Compound; Symmetry; Case; Theory; Remark; Thermopower at 900 K for a doping level of 1e+18 cm⁻³ [uV/K]; Thermopower at 900 K for a doping level of 1e+19 cm⁻³ [uV/K]; Thermopower at 900 K for a doping level of 1e+20 cm⁻³ [uV/K]; Thermopower at 900 K for a doping level of 1e+21 cm⁻³ [uV/K]
TbSb; Fm-3m; holes; r2SCAN + SOC; The undoped crystal's own electrons and holes change the coefficient by 10 μV/K or more up to 10²¹ per cm³ at 300 K, up to 10²¹ at 600 K and up to 10²¹ at 900 K, and the second set's often at heavier doping and lower temperature too. Those values, of which some even have their sign reversed, hang on the overlap, and on giving electrons and holes the same relaxation time. r2SCAN can close a real gap. In the DFT code and without spin-orbit coupling, HSE06 gives these bands no gap; -18; -17; -16; 11